First-principles data

gaseous MoH2, name: molybdenum dihydride by CCSD(T)//ωB97X-D3(BJ) (remark: not checked against measurements) => vertical ionization energy 8.27 eV, adiabatic ionization energy (the cation is rearranged) 7.01 eV, vertical electron affinity 0.44 eV, adiabatic electron affinity 1.07 eV, anion vertical detachment energy 2.19 eV
anatase TiO2 with 1 Gd for Ti and 1 interstitial H in 8 formula units, lowest arrangement found, stress-free, space group P1 by PBEsol (remark: not checked against measurements) => lowest zone-center optical phonon (25-atom cell, no LO-TO splitting) 59 cm-1, highest zone-center optical phonon (25-atom cell, no LO-TO splitting) 3355 cm-1
clean (100) surface of silicon with p(2×2) ordering of buckled dimers, Al atom (in C4H10AlO; bonded to O and C, and to Si of the surface) of reacted AlMe2(OiPr) (split into C4H10AlO (on Si) and CH3 (on Si)), surface coverage 0.85 nm⁻² by r2SCAN+rVV10 (remark: other products may be lower) => bond length Al-O 1.84 Å, bond length Al-C 1.94 Å, bond length Al-Si (to the surface) 2.39 Å, height above the adsorbate-free surface's top heavy atom 1.0 Å
gas-phase reaction VCl3(SH) → VCl3 + SH by a collision-limit estimate on CCSD(T)//PBE0-D3(BJ) (remark: not checked against measurements; the program warned about an electronic state) => log10 of an upper bound on the high-pressure rate constant in s⁻¹ (200 °C) -9.5, log10 of an upper bound on the high-pressure rate constant in s⁻¹ (300 °C) -4.8, log10 of an upper bound on the high-pressure rate constant in s⁻¹ (400 °C) -1.6
zinc blende InAs, palladium-for-indium substitution (Pd_In) by r2SCAN+rVV10 with HSE06 band edges (remark: a lower state may be missing; this method missed its lab check) => only stable charge 0.00 e
unsupported (010) nanosheet comprising 6 cationic layers of orthorhombic Pbcn-Hf₀.₅Zr₀.₅O₂, 4.9 x 5.7 x 5.2 Å reference cell for hkl, interleaved Hf and Zr planes, top and bottom surfaces each with 2 H₂O adsorbed per 26 Å² cell by HSE06 on r2SCAN+rVV10 geometries (remark: not checked against measurements) => energy of the crystal that it was cut from relative to the bulk monoclinic (P21/c) phase 84.1 meV per cation
interstitial O at the asymmetric 61.9° grain boundary (1 -5 5)/(-7 -1 1) (Σ17) in fluorite CoSi2, site ranked 70 of 77 from the most stable by a learned potential, 0.99 solute atoms per nm² by PBEsol + Landauer transport (remark: the same calculation in r2SCAN missed its lab check on pure metals' clean boundaries; may depend on the cell's size; may not be converged) => specific resistance added to the clean boundary's 0.050 fΩ m², specific resistance 2.91 fΩ m², mean electron reflection probability (incident from the (1 -5 5) grain) 70.1 %, mean electron reflection probability (incident from the (-7 -1 1) grain) 69.9 %, Landauer conductance per area 0.2408 ×10¹⁵ S/m²
reaction Al(C₂H₅)₂* + ScBr₃* → Al(C₂H₅)₂Br* + ScBr₂* on the Al/Sc-terminated Al₃Sc(111) surface by harmonic transition-state theory on optB88-vdW//rev-vdW-DF2 (remark: the same calculation in rev-vdW-DF2 missed its lab check on barriers) => log10 of the forward rate constant in s⁻¹ (200 °C, per site at unit coverages) -0.5, log10 of the forward rate constant in s⁻¹ (300 °C, per site at unit coverages) 1.7, log10 of the forward rate constant in s⁻¹ (400 °C, per site at unit coverages) 3.3, log10 of the backward rate constant in s⁻¹ (300 °C, per site at unit coverages) 8.5
third transition state in the aqueous cleavage of the Si-N bond of Si(NHSiH3)(NH2)2-NH2 (a cluster model of silicon nitride) by F⁻, 3 further explicit waters, etchant at 1 mol/L, associative path; at this point: Si-N breaks by ωB97M-V/SMD//B3LYP-D4 => Si-N Wiberg bond order (bond to the leaving group) 0.12, intrinsic atomic orbital charge on the central Si 1.81 e, intrinsic atomic orbital charge on the leaving N -0.84 e
amorphous Al2O3 with 7.2 OH per nm², reaction O-H* + Hf(OtBu)4 → O-Hf(OtBu)3* + tBuOH (Hf(OtBu)4 = tetrakis(tert-butoxo)hafnium), 2.22 nm² cell, gas at 10 Pa by transition-state theory on ωB97M-V//r2SCAN+rVV10 (remark: r2SCAN+rVV10 missed its lab check on sticking probabilities; an approximate top, which may be no true saddle; includes a surface proton's move; one patch of a glass that a learned potential made; other bonds change too; the slab has a lower form) => log10 of the net rate per site in s⁻¹, ignoring competing reactions (150 °C) 4.1, log10 of the net rate per site in s⁻¹, ignoring competing reactions (250 °C) 4.0, log10 of the net rate per site in s⁻¹, ignoring competing reactions (350 °C) 4.0, log10 of the net rate per site in s⁻¹, ignoring competing reactions (450 °C) 4.0
electron ionization of gaseous W(CO)₃(NH₃) with neutral loss of W(CO)₂(NH₃) to leave CO⁺ and 2 free electrons by r2SCAN-D4//ωB97X-D3(BJ) (remark: not checked against measurements) => thermochemical threshold energy at 0 K 17.05 eV
Al(CH₃)₃Cl/Rh(111) adsorption system by rev-vdW-DF2 (remark: a pose with a barely broken bond is lower; some starts fell apart, so it may be short-lived) => shortest bond from adsorbate C to surface Rh 2.09 Å, shortest bond from adsorbate Cl to surface Rh 2.50 Å, longest Al-C bond length within the adsorbate 2.48 Å, Al-Cl bond length within the adsorbate 2.25 Å
the gas-phase dissociation NbOF2 → NbOF + F by PBE0-D3(BJ)//ωB97X-D3(BJ) (remark: not checked against measurements) => bond dissociation energy at 0 K 6.22 eV
cubic Y2O3 (Ia-3), interstitial Ru by DD-RSH-CAM => distance from the Ru atom to its nearest neighbour, O (charge +6) 1.91 Å, distance from the Ru atom to its nearest neighbour, O (charge +5) 1.93 Å, distance from the Ru atom to its nearest neighbour, O (charge +4) 1.94 Å, distance from the Ru atom to its nearest neighbour, O (charge +3) 2.08 Å, distance from the Ru atom to its nearest neighbour, O (charge +2) 2.16 Å, distance from the Ru atom to its nearest neighbour, O (charge +1) 2.20 Å
hydroxylated monoclinic ZrO2(-111), with 4.5 bridging OH per nm², reaction C4H9S* → C4H8 + S* + H* at a full inhibitor layer of butanethiol (bound by BuSH + OH* → C4H9S* + H2O; 3.0 per nm²), 1.33 nm² cell by transition-state theory on rev-vdW-DF2//r2SCAN+rVV10 (remark: r2SCAN+rVV10 missed its lab check on layers' densities and losses; the loss may only thin the layer; with estimated vibrations) => log10 of the net rate per site in s⁻¹, ignoring competing reactions (150 °C) -12.3, log10 of the net rate per site in s⁻¹, ignoring competing reactions (250 °C) -7.5, log10 of the net rate per site in s⁻¹, ignoring competing reactions (350 °C) -4.1, log10 of the net rate per site in s⁻¹, ignoring competing reactions (450 °C) -1.7
pristine tetragonal SrTiO₃(001) with TiO₂ termination, etch step *OH + *OH → *O + H2O(g) (H2O forming from OH and a neighbouring OH; once the site has reacted with 2 HBr), 1.21 nm² slab cell by r2SCAN+rVV10 (remark: not checked against measurements; a better way to the gas may need less; the initial surface may have a lower form) => overall barrier (largest rise from any state to a later one, desorption included) 2.13 eV
Mo(110) surface reaction step Al(CH₃)₃(s) + MoO₂I₂(s) → Al(CH₃)₃I(s) + MoO₂I(s), with (s) denoting an adsorbed surface species by RPBE//rev-vdW-DF2 (remark: this method puts whole depositions too far uphill; an adsorbate has partly split; a pose with a barely broken bond is lower; a bond is so stretched that an adsorbate may be little more than its pieces) => reaction energy (each species adsorbed separately) 0.60 eV
amorphous multicomponent oxide with In, Ga and Zn cations in a mole ratio of 4:2:3, O atom (neighbours Ga at 1.89 Å (which has 4 O), Ga at 2.11 Å (5 O), In at 2.16 Å (5 O), Zn at 2.17 Å (4 O); 1.68 Å from the defect) at an O vacancy (charge +2; the missing O was bonded to 1 In, 1 Ga and 1 Zn; nearest metals Zn at 2.0 Å, Ga at 2.5 Å, In at 2.5 Å, Zn at 3.2 Å and Ga at 3.6 Å) by r2SCAN ΔSCF (remark: not checked against measurements; a learned potential made the glass; without the cell's charged background, about 0.2 eV higher per unit of positive charge) => core-level O 1s binding-energy shift (relative to its element's mean in the defect-free film) 1.32 eV
an O vacancy near the interface of SiO2 on Si3N4, 0.4 Å into the amorphous SiO2 from interface 1, at a site bonded to 2 Si by HISS (remark: one site in one model; a metastable level in HSE06; not converged with the cell's size; the same calculation in HSE06 missed its lab check) => transition level above valence band of amorphous Si3N4 (+2/+1) 0.54 eV
dissociation step *cyclo[C(CH₂CH₃)(SiI)CHCHCHCH] → *C5H4Et + *SiI on RuSi(110) (CsCl prototype, Ru/Si-terminated) by rev-vdW-DF2 (remark: not checked against measurements) => reaction energy (each species adsorbed separately) 0.09 eV
Mo interstitial in carbon-doped oxide (SiCOH) with CH3:Si = 2:3, q = +1, average of the lowest-energy sites of the cells by r²SCAN (remark: the glass is a bond-switching model) => Bader charge of Mo 1.32 e, net spin moment 3.5 μB
clean GaAs(110) with adsorbed O₂, molecular adsorption, coverage 0.74 nm⁻² by r2SCAN+rVV10 (remark: a bond of the surface opens) => deformation energy of the surface 1.87 eV, deformation energy of the adsorbate 1.84 eV, interaction energy of the deformed adsorbate and surface -4.60 eV, nonlocal dispersion term of the adsorption energy -0.11 eV, zero-point energy change on adsorption 0.05 eV, highest harmonic wavenumber of the adsorbate 751 cm-1
N_O + H near the interface of amorphous HfO₂ on amorphous InGaZn₄O₇, 6.7 Å into the a-InGaZn₄O₇ from interface 1 by r²SCAN (remark: one site in one model; the passivant doesn't stay bonded at the defect; its depth differs with its charge; this method missed its lab check) => O-H bond length (charge state +3) 1.014 Å, harmonic O-H stretch wavenumber (charge state +3) 2731 cm-1, harmonic O-D stretch wavenumber (charge state +3) 1988 cm-1, anharmonic O-D stretch wavenumber (charge state +3) 1683 cm-1
the aqueous cleavage of the Ge-Si bond of GeH2(SiH3)-SiH3 (a cluster model of SiGe) by HF with H3O⁺, 3 further explicit waters, etchant at 1 mol/L, its parts already together, direct path with no adduct by ωB97M-V/SMD//B3LYP-D4 (remark: this method missed its lab check; ωB97M-V's barriers for Ge and SiGe are far above those from measured etch rates) => gas-phase electronic part of the Gibbs energy barrier at 25 °C 239.3 kJ/mol, continuum solvation part of the Gibbs energy barrier at 25 °C -61.1 kJ/mol, zero-point part of the Gibbs energy barrier at 25 °C 8.7 kJ/mol, thermal enthalpy part of the Gibbs energy barrier at 25 °C 0.8 kJ/mol, entropic (-TΔS) part of the Gibbs energy barrier at 25 °C 51.4 kJ/mol